Formula, Symmetry, Method, Formation energy from the elements [eV/atom]
Ba2(CN2)Br2, C2/m, r2SCAN+rVV10, -1.67